Computed values

organosilica glass (SiCOH) with Si:CH3 = 3:2 (model composition Si27C18O45H54), reaction Si-O + HF → Si-F + H-O of one molecule with one Si-O bond, mean value for 3 representative bonds / PBE0-D3(BJ) on r2SCAN+rVV10 geometries (remark: the same calculation in r2SCAN+rVV10 missed its lab check on reaction energies; the glass is a bond-switching model) / overall reaction energy from the free gas molecule and guest-free glass to the product (negative if downhill): -0.26 eV
(0001) surface of β-Si3N4 bearing 6.0 NH2 and 6.0 NH per square nanometer, band of the antisymmetric deformation of CH3 bonded to N (mixed with the umbrella of CH3 bonded to N; 8 modes per cell) at the reacting site after the step N-H* + SiMe2(NMe2)2 → N-SiMe(NMe2)2* + CH4, computational cell 1.5 nm² in area / r2SCAN+rVV10 (remark: such values missed their lab check in r2SCAN+rVV10; the product may have lower forms) / ν̃_harm of the band's lowest-wavenumber component: 1455 1/cm / harmonic wave number of the uppermost mode in the band: 1513 1/cm / harmonic vibrational wavenumber for light polarised along the surface normal: 1502 1/cm / harmonic frequency ω as probed by a surface-parallel IR field: 1483 1/cm
the C11b MoSi2(110) / 1 atomic plane of rock-salt TiN(001) / C11b MoSi2(110) junction, listed from the bottom up, matched at 6:12:6 surface cells, strained by up to 2.5%, each crystal's close-packed rows turned from the last one's by 3° then 3° / r2SCAN + Landauer transport (remark: this method missed its lab check on sharp joins of pure metals; an idealized interface; a layer is distorted or partly rebuilt; sensitive to the cell, as the crystal has few channels) / resistance-area product: 15.1 fΩ m² / ⟨R⟩, average electron reflection probability: 62.6 % / Landauer conductance per unit cross-sectional area: 0.04136 ×10¹⁵ S/m²
V_O with NH added, near the amorphous SiO2/amorphous InGaZnO4 interface, z = 6.4 Å into amorphous InGaZnO4, with z = 0 at interface 1 / HSE06 (remark: one site in one model; the passivant doesn't stay bonded at the defect) / M_tot (spin) for charge state +2: 0.00 μB
H2O2 adsorbed on bare monoclinic HfO2(-111), coverage 0.76 per nm², intact / ωB97M-V//r2SCAN+rVV10 (remark: at best metastable, as a reacted form is lower in r2SCAN+rVV10) / adsorption energy E_ads (negative = exothermic): -1.46 eV
reaction Ni(acac)2* → Ni(CH3C(O)CC(CH3)O)(acac)* + H* on Al/Ni-terminated NiAl(110) precovered with 2.4 CH3 per nm², 1.64 nm² cell, acac: acetylacetonate / RPBE//rev-vdW-DF2 (remark: any barrier to entering the layer is left out) / ETS relative to the gas-phase reactant: 2.71 eV
reaction Al(N(CH3)2)3F* → Al(N(CH3)2)2F* + N(CH3)2* on Al-terminated γ-TiAl(110) / harmonic transition-state theory on optB88-vdW//rev-vdW-DF2 (remark: the same calculation in rev-vdW-DF2 missed its lab check on barriers) / log₁₀ of the forward rate constant kf (s⁻¹) at 200 °C: 7.4 / log₁₀ of the forward rate constant kf (s⁻¹) at 300 °C: 8.4 / log₁₀ of the forward rate constant kf (s⁻¹) at 400 °C: 9.1 / base-10 logarithm of the per-site reverse rate constant in s⁻¹ at 300 °C and unit coverages: 3.0
ZnInGaO4 [R3m], Y on Ga's site, ordered model, neutral, averaged over directions / r2SCAN + T-matrix and Boltzmann transport (remark: this method missed its lab check; the real, disordered material conducts heat much less well) / lattice contribution to the thermal conductivity at room temperature with 1 × 10¹⁷ defects per cm³: 24.8 W/m·K / κph (T = 300 K, n_def = 1 × 10¹⁸ cm⁻³): 24.7 W/m·K / κph (T = 300 K, n_def = 1 × 10¹⁹ cm⁻³): 24.4 W/m·K / lattice thermal conductivity at room temperature for a defect concentration of 1 × 10²⁰ cm⁻³: 22.3 W/m·K / lattice thermal conductivity at room temperature for a defect concentration of 1 × 10²¹ cm⁻³: 16.0 W/m·K
organosilicate glass (SiCOH) with CH3/Si = 1 (Si22C22O33H66 model), one H2O molecule / transition-state theory on r2SCAN on r2SCAN+rVV10 geometries (remark: not checked against measurements; the glass is a bond-switching model; uncertain by an order of magnitude or more; a real film may be far more permeable; in some cells a lower path may be missing) / log10 permeability in mol/(m s Pa) at 200 °C (dilute-gas limit, median of 5 cells): -15.7 / log10 permeability in mol/(m s Pa) at 400 °C (dilute-gas limit, median of 5 cells): -15.4
aqueous conversion of [Cu(C2H3N3)(H2O)2]⁺ (distorted T-shaped, singlet, ligand bound by 1 ring N, protonated at ring N) to [Cu(C2H3N3)(H2O)2]⁺ (T-shaped, singlet, ligand bound by 1 ring N, protonated at ring N), ligand, in any protonation state: 1,2,4-triazole / LC-ωPBE-D3(BJ)/SMD//B3LYP-D4 with no outer waters (remark: not checked against measurements) / standard free energy change ΔG° at 25 °C: 6.1 kJ/mol
aqueous equilibrium [CuF3(H2O)3]⁻ + F⁻ ⇌ [CuF4(H2O)]²⁻ + 2 H2O / r2SCAN-D4/SMD//B3LYP-D4 with 12 explicit outer waters (remark: the same calculation in ωB97M-V/SMD missed its lab check; the method's mean absolute error on like measurements is 1.9 log units) / log₁₀ K_bind (25 °C): -1.1
cubic diamond (carbon), Se on a lattice site (Se(C)), lowest-energy configuration for each charge state / r²SCAN / lowest eigenvalue of the elastic dipole tensor in charge state +1, with the Fermi level at the VBM (positive for lattice expansion): 22.3 eV / intermediate principal value of the force dipole tensor (elastic dipole, positive for dilation of the crystal) in the +1 charge state, EF at the valence band top: 41.2 eV / P_max(q = +1, EF = E_VBM), largest eigenvalue of the elastic dipole tensor (positive = expansion): 41.2 eV
yttrium-doped wurtzite Al0.75Sc0.25N (8.33% of cation sites), (0001)-oriented film at -3% epitaxial strain, biaxial, one Al32Sc12Y4N48 special quasirandom structure, uniform switching through the hexagonal layered (h-BN-type) phase / r2SCAN+rVV10 / volume per cation site (TS): 21.07 Å3 / axial ratio c/a of the saddle-point configuration: 1.506 / computed energy gap (at the transition state): 2.16 eV
pair of neutral Zn and Tc atoms in vacuum, lowest-energy state found, separate α and β spatial orbitals / scalar-relativistic r2SCAN / number of excess majority-spin electrons at a distance of 0.7 Å: 1 / number of excess majority-spin electrons at a distance of 0.8 Å: 1 / number of excess majority-spin electrons at a distance of 0.9 Å: 1 / number of excess majority-spin electrons at a distance of 1 Å: 1 / number of excess majority-spin electrons at a distance of 1.1 Å: 1 / number of excess majority-spin electrons at a distance of 1.2 Å: 1
amorphous In-Ga-Zn oxide (In:Ga:Zn = 3:2:1), O atom (neighbours In at 2.04 Å (which has 5 O), In at 2.07 Å (4 O), In at 2.25 Å (4 O); 3.54 Å from the defect) at an O vacancy (charge 0; the missing O was bonded to 2 In and 1 Ga; nearest metals In at 1.8 Å, In at 2.3 Å, Ga at 2.6 Å, Ga at 3.0 Å and Ga at 3.3 Å) / r²SCAN (remark: not checked against measurements; a learned potential made the glass; it may ionize in a larger cell; with the core hole its sign may differ) / initial-state O 1s binding energy relative to the average for oxygen in the defect-free film: -0.24 eV / initial-state O 1s core-level binding energy shift relative to the same atom in the defect-free structure: -0.36 eV
the aqueous cleavage of the In-O bond of In(OH)2(H2O)-OIn(OH)2(H2O) (a cluster model of In2O3) by H3PO4, 3 further explicit waters, etchant at 1 mol/L, a path on which the metal first binds the new group / LC-ωPBE-D3(BJ)/SMD//B3LYP-D4 (remark: this method missed its lab check; in ωB97M-V/SMD it lies below a neighboring minimum, so is no barrier from that side; includes the metal's uptake of water; the metal may hold too few waters; forms with a further bridge, which can be much lower, were left out) / G_rel of the 2nd TS (H transfer, 25 °C, reference: reactants at infinite separation): -81.0 kJ/mol